Within RPBE, the asymmetric 52.2° Σ75 CSL boundary (3 -4 0)/(2 -11 10) decorated with sulfur in RuAl (structure type CsCl) (lowest-energy decoration found, 3.0 solute atoms per nm²) (remark: not checked against measurements; the solute changed the boundary's structure; counted from an added atom in the bulk, though it's lower there on a host's site) is found to have a segregation energy from an interstitial site in bulk RuAl (negative if bound) (mean per solute atom) of -3.57 eV. Within DFT (PBEsol), an interstitial F atom at the coincidence interface formed by the RuAl(110) and Ti(0001) surfaces (1 solute per 1.26 nm², 10:18 surface unit cell match, twist angle 5.3°, Ti strain -2.2% and -4.2%) (remark: not checked against measurements; an idealized interface, with no sites tried inside the Ti; a lower, rearranged form isn't counted; it has slipped into the other material's first layer) is found to have a segregation energy from an interstitial site in bulk RuAl (negative if bound) (most stable site) of -4.19 eV.